DFT results

According to mBEEF, As substituting for Sb in Hf4AlC2Sb [P-6m2] (1 in 4) has a N(E) within ~0.4 eV of EF of 0.357 states/eV per atom.

According to LDA, the (001) surface of Zr3Al2O [P4132] (3.7 Å film) (remark: doubtful: it includes the strain energy of another functional's geometry) has a surface energy of 2.2 J/m2.

According to PBEsol, CaO [P63/mmc, no. 194] has a calculated widest band gap in the vicinity of the Fermi level of 3.136 eV and a calculated energy gap between occupied and unoccupied states of 3.136 eV. In experiments on CaO (NaCl type, Fm-3m), the band gap is 7.0 eV (approximate value).

At the r2SCAN level, a NaO(110) slab [Cmce, no. 64] (6.4 Å film) shows an ionization potential of 3.4 eV.

According to r2SCAN, ordered In0.5Al1.5NP [P3m1, no. 156] has a N(E) within ~0.4 eV of EF of 0.074 states/eV per atom.

At the PBEsol level, a SrTe(10-10) slab [P63/mmc, no. 194] (4.0 Å film) shows an ionization potential of 4.6 eV.

At the vdW-DF-C09 level, ZrNbRu2 [Fm-3m] (remark: doubtful: it includes the strain energy of another functional's geometry) shows a heat of formation of -0.4 eV/atom.

At the LDA level, thortveitite (Sc2Si2O7) [C2/m, no. 12] shows a calculated electronic band gap of 4.2 eV.

According to r2SCAN, a KNaGdTaO5(100) slab [P4/nmm, no. 129] (11.3 Å film) has a surface energy of 0.8 J/m2.

According to LDA, a zirconium atom occupying a niobium lattice site in NbVF6 [Fm-3m, no. 225] (1 in 4) (remark: not the ground state) has a N(E) within ~0.4 eV of EF of 0.610 states/eV per atom, a DOS spin polarization near EF of -14.94 %, a net spin magnetization integrated over the cell of 8.989 μ_B and a largest local spin magnetic moment μ_spin of 2.271 μ_B.

According to r2SCAN+D3(BJ), TaW2S4Te2 [Cm, no. 8] has a heat of formation of -0.7 eV/atom.

At the r2SCAN level, AgCuGa2Te3Se [P1] shows a bulk modulus K of 53 GPa.

According to HSE06+D3(BJ), a ruthenium atom occupying a gallium lattice site in GaS [R-3m, no. 166] (1 in 14) has a calculated energy gap between occupied and unoccupied states of 0.900 eV, a net spin magnetization integrated over the cell of 1 μ_B and a largest local spin magnetic moment μ_spin of 0.638 μ_B.

According to TM, Bi substituting for Sn in Ca4SnP [P4/mmm] (1 in 4) has a N(E) within ~0.4 eV of EF of 0.407 states/eV per atom.

At the r2SCAN level, Sc5PBiAs3 [Imm2] shows a V/N of 22 Å³/atom.

At the PBEsol+U level, C15 GdIr2 shows a N(E) within ~0.4 eV of EF of 0.752 states/eV per atom, a DOS spin polarization near EF of 7.36 % and a largest local spin magnetic moment μ_spin of 6.926 μ_B.

At the r2SCAN level, a thin (100)-oriented layer of CuAsSe2 (about 8 Å thick (on the ordered crystal's own axes)) shows a conduction band minimum below the vacuum level of 4.6 eV.

According to rVV10, a gallium atom occupying a germanium lattice site (site 1 of 3) in ordered Sn0.4Ge0.6Te [R3m, no. 160] (8.33% Ga) has a calculated widest band gap in the vicinity of the Fermi level of 0.421 eV and a calculated energy gap between occupied and unoccupied states of 0.000 eV.

At the PBEsol level, an Au4Sn2Bi3(100) slab [C2/m, no. 12] (11.8 Å film) (remark: doubtful) shows a N(E) within ~0.2 eV of EF of 0.407 states/eV per atom.

According to HISS, a thin (001)-oriented layer of Mg5In2Sn2 (about 12 Å thick (on the ordered crystal's own axes), with Ga for the outermost In) has a work function of 3.8 eV.

According to PBEsol, Ag2SnSb [P21/m, no. 11] has a N(E) within ~0.4 eV of EF of 0.379 states/eV per atom.

According to r2SCAN+SOC, a neutral Pd vacancy (11-fold site) in Pd5AgSn3 [P63/mcm] (36-atom cell) has a N(E) within ~0.4 eV of EF of 0.340 states/eV per atom.

According to r2SCAN+rVV10, a 2D sheet of NiBi2F8 [C2/m, no. 12] (2 layers) (remark: not the ground state) has a net spin moment of 0.2 μB per atom.

At the HSE06 level, Sr4N2FBr [C2/m, no. 12] shows a V/N of 22 Å³/atom.